Simulation summary

According to transition-state theory on rev-vdW-DF2//r2SCAN+rVV10, the reaction RuCp2 → C10H9Ru* + H* (by C-H scission, with the H going to the surface's O; RuCp2 = bis(cyclopentadienyl)ruthenium) on 0.50 ML O/W(110) in the (2×1) phase (3-fold hollow sites) (at a gas pressure of 10 Pa, in a 1.13 nm² simulation cell) (remark: this method missed its lab check on sticking probabilities; with estimated vibrations) has a base-10 logarithm of the unimolecular rate constant from the adsorbed state in s⁻¹ at 250 °C of 7.8. According to r2SCAN+rVV10, the reaction O-H* + HfCpCl3 → O-Hf(C5H5)Cl2* + HCl (HfCpCl3 = trichloro(cyclopentadienyl)hafnium) at a full inhibitor layer of acetylacetone (enol) (bound by Hacac + OH* → C5H7O2* + H2O; 3.3 per nm²) on amorphous HfO2 with 6.7 OH/nm² (lateral cell area: 1.19 nm²) (remark: a surface atom is drawn up, over an unknown barrier; an unconfirmed saddle; one patch of a glass that a learned potential made) has a transition-state H–Cl distance (reacting atoms) of 1.30 Å, a transition-state Hf–O distance (reacting atoms) of 1.90 Å, a transition-state O–H distance (reacting atoms) of 2.25 Å and a transition-state Hf–Cl distance (reacting atoms) of 4.04 Å. According to transition-state theory on optB88-vdW//r2SCAN+rVV10, tricarbonyl(trimethylenemethane)ruthenium adsorbed on a full inhibitor layer of phenylphosphonic acid (bound by PhPO3H2 → PC6H6O3* + ½ H2; 4.5 per nm²), less one molecule per cell, on clean TiN(100) (at a gas pressure of 10 Pa, in a 1.78 nm² simulation cell) (remark: not checked against measurements; with estimated vibrations) has a log10 θeq of the intact molecule at 250 °C, neglecting reactions of -7.4. According to transition-state theory on rev-vdW-DF2//r2SCAN+rVV10, H2O adsorbed on a full inhibitor layer of CF3COOH (bound by CF3COOH + OH* → C2O2F3* + H2O; 3.4 per nm²) on amorphous SiO2 with 4.1 OH/nm² (lateral cell area: 1.45 nm²) (remark: r2SCAN+rVV10 missed its lab check on layers' densities and losses; one patch of a glass that a learned potential made; the slab has a lower form) has a kB T² d ln k_des/dT for molecular desorption at 250 °C of 0.45 eV, a log10 of the molecular desorption rate constant in s⁻¹ at 150 °C of 10.5, a log10 of the molecular desorption rate constant in s⁻¹ at 250 °C of 11.6, a log10 of the molecular desorption rate constant in s⁻¹ at 350 °C of 12.3 and a log10 of the molecular desorption rate constant in s⁻¹ at 450 °C of 12.7. At the transition-state theory on r2SCAN+rVV10 level, the reaction Hf(OtBu)4 → C16H35HfO4* + H* (by C-H scission, on the surface's metal atoms; Hf(OtBu)4 = tetrakis(tert-butoxo)hafnium) on (2×2)-O/Ru(0001) with 1/4 ML of O at hcp sites (at a gas pressure of 10 Pa, in a 1.76 nm² simulation cell) (remark: this method missed its lab check on sticking probabilities; includes a rearrangement of the surface; with estimated vibrations) shows an Arrhenius activation energy referenced to the adsorbed state at 250 °C of 0.46 eV, a log10 of the pre-exponential factor for the reaction from the adsorbed state in s⁻¹ at 250 °C of 12.7 and a base-10 logarithm of the unimolecular rate constant from the adsorbed state in s⁻¹ at 250 °C of 8.3.